DFT results

crystal, space group, system, theory, remark, result
cleavage of the Si-H bond of Si(GeH3)3-H (a cluster model of SiGe) by OH⁻ with N(CH3)4⁺ in aqueous solution, -, "with 3 extra water molecules treated explicitly, 1 mol L⁻¹ preassembled etchant, via an associative pathway", ωB97M-V/SMD//B3LYP-D4, this method missed its lab check; the change with temperature is unreliable, "Gibbs energy barrier at 80 °C (largest rise from the reactants or any minimum reached first) 91.4 kJ/mol; log10 of the Eyring rate per bond in s⁻¹ (80 °C, 1 mol/L of preassociated etchant) -0.6"
hydrolytic cleavage of the silicon–carbon bond of the low-k organosilicate model compound Si(OH)3-CH3 by H3O⁺ in aqueous acid, -, "6 additional explicit water molecules, 1 M etchant, dissociative pathway", ωB97M-V/C-PCM//B3LYP-D4, "this method missed its lab check; probably too high, as the hydronium must stay beside the bond", "Gibbs energy of the reactant complex relative to the separated reactants (25 °C) 23.1 kJ/mol; Gibbs energy of the first transition state relative to the separated reactants (Si-C breaks and H transfer, 25 °C) 173.9 kJ/mol; Gibbs energy of the first intermediate relative to the separated reactants (with the bond broken and nothing in its place, 25 °C) 137.7 kJ/mol; Gibbs energy of the second transition state relative to the separated reactants (H transfer, 25 °C) 145.7 kJ/mol; Gibbs energy of the second intermediate relative to the separated reactants (with the bond broken and nothing in its place, 25 °C) 126.8 kJ/mol; Gibbs energy of the product complex relative to the separated reactants (25 °C) -61.5 kJ/mol"
bixbyite indium sesquioxide, -, "substitutional Mn impurity at the In site, In(C2) site, +2 charge state, 2 unpaired electrons, without free-carrier scattering, defect density 1×10^20 cm^-3", HSE06 (partly with r2SCAN force constants) + T-matrix and Boltzmann transport, the same calculation in r2SCAN missed its lab check on dopants that give free carriers; the defect's scattering is probably a little low; leaves out scattering by the defect's spin or reorientation, lattice thermal conductivity at 200 K 15.8 W/(m K); lattice thermal conductivity at 400 K 7.87 W/(m K); lattice thermal conductivity at 600 K 5.55 W/(m K)
bulk CdTe (F-43m) in which 6.25% of the tellurium sites are occupied by antimony (impurity density 9.0×10²⁰ cm⁻³), -, "neutral dopants in a periodic supercell, lattice constants fixed at the undoped r2SCAN+rVV10 values, without SOC", LAK on r2SCAN geometries, not checked against measurements, Fermi level below the valence band edge (undoped host with as many holes in jellium) 0.195 eV
interstitial H in non-crystalline Ga-Zn oxide of metal ratio Ga:Zn = 5:1, -, "structure 8, 174 atoms per cell, EF = EC, μ = ½E(H2)", HISS, a learned potential made the glass; not checked against measurements, "formation energy at the most stable site (charge +1) 0.12 eV; formation energy at the most stable site (charge -1, counting only the hydride at -1) -0.09 eV; formation energy at the most stable site (charge -1, as a hydroxyl beside two trapped electrons) -0.17 eV"
surface step Al(N(CH3)2)2(a) → Al(N(CH3)2)(a) + N(CH3)2(a) over the Al-terminated (10-11) surface of Ni2Al3, -, -, rev-vdW-DF2, this method missed its lab check, activation barrier from the adsorbed reactant 0.71 eV
product complex of the gas-phase protolysis Rh(CH2CHCHCH2)Cp + HBr → Rh(CH2CHCHCH2)Br + CpH, -, spin singlet, r2SCAN-D4//ωB97X-D3(BJ), not checked against measurements, enthalpy at 298 K relative to the separated reactants -44.3 kJ/mol
clean Cu(100) surface, -, "C atom (bonded to 3 H and C; one of 2 alike) of intact adsorbed acetylacetone (enol), adsorbed at a surface density of 0.99 × 10¹⁴ per cm²", RPBE ΔSCF on r2SCAN+rVV10 geometries, not checked against measurements, "core-level C 1s binding-energy shift (relative to C bonded to 3 H and C in gaseous Hacac, a mean over 2 such atoms, after adding the adsorbate-free surface's work function) -1.91 eV"
baddeleyite-type hafnium dioxide, -, "pair made of a F interstitial and a substitutional Nb impurity at the Hf site, charge -1, spin 1/2, about C1 symmetry, nucleus: O with 2 Hf at 2.04 to 2.05 Å and 1 Nb at 2.09 Å, 2.09 Å from the atom with the most spin", r2SCAN on HSE06 geometries, -, net spin on the atom (in its Voronoi cell) 0.032 electrons
amorphous InZnO_x (In/Zn = 1/5), -, "O atom (bonded to 1 In and 3 Zn; 2.41 Å from the defect) at interstitial H (charge -1; as H on metal; nearest metals Zn at 1.6 Å, Zn at 1.6 Å, Zn at 2.6 Å, Zn at 2.7 Å and Zn at 2.9 Å)", r2SCAN, "not checked against measurements; a learned potential made the glass; the structure isn't a minimum in HSE06; usually not the lowest form at this charge; includes a lasting rearrangement of the glass; without the cell's charged background, about 0.2 eV higher per unit of positive charge; with the core hole its sign may differ", initial-state O 1s binding-energy shift (relative to its element's mean in the defect-free film) 0.11 eV; initial-state O 1s binding-energy shift (relative to the same atom without the defect) -0.12 eV
amorphous In-Ga-Zn oxide (In:Ga:Zn = 1:3:2), -, "O atom (bonded to 1 In and 2 Ga at 1.84 to 2.10 Å), defect-free, quenched sample 8", r2SCAN with semicore states, such values missed their lab check; a learned potential made the glass, quadrupole coupling C_Q of ¹⁷O 5.49 MHz
wurtzite AlN, P63mc, "Y on Al's site next to interstitial H, charge 0, spin 1/2, about Cs symmetry, nucleus: Y with 1 H at 2.15 Å and 5 N at 2.16 to 2.90 Å, part of the defect, 2.15 Å from the atom with the most spin", PBEsol on HSE06 geometries, this charge is never the stable one; the isotropic part lacks core polarization, isotropic ⁸⁹Y hyperfine coupling a 3.54 MHz; axial ⁸⁹Y hyperfine coupling b (A∥ = a + 2b) -6.68 MHz